According to r2SCAN+rVV10, the Ga3AsTeSe2 (221) surface (Cm) has a surface energy σ of 0.58 J m⁻².

According to r²SCAN, the ScSn7O16 (110) surface (Immm) has a surface energy σ of 1.42 J m⁻².

According to r2SCAN+U+rVV10, the CrTiNbO6 (110) surface (Pc) has a surface energy σ of 1.60 J m⁻².

According to r²SCAN, the Zn4B6O13 (110) surface (I-43m) (remark: may be polar) has a surface energy σ of 1.65 J m⁻².

At the r2SCAN+rVV10 level, the Sc3Bi2Se (102) surface (Fddd) shows a surface energy σ of 0.74 J m⁻².

According to r²SCAN, the (121) surface of ErAlO3 (Pnma) has a surface energy σ of 1.75 J m⁻².

At the r2SCAN+D4 level, the ZrSe3 (100) surface (P21/m) shows a surface energy σ of 0.33 J m⁻².

According to r²SCAN, the (130) surface of MoCr2C (Cmcm) (no spin) has a surface energy σ of 2.99 J m⁻².

According to r²SCAN, the MoSiB (170) surface (Cmcm) has a surface energy σ of 1.28 J m⁻².

According to r²SCAN, the (10-1) surface of YAuTe2 (Cm) (remark: may be polar) has a surface energy σ of 0.38 J m⁻².

At the r2SCAN+rVV10 level, the Sc3TiO6 (111) surface (Ia-3) shows a surface energy σ of 1.27 J m⁻².

At the r²SCAN level, the La16SnSi11 (100) surface (P-4) (remark: perhaps lowered by a distortion) shows a surface energy σ of 1.00 J m⁻².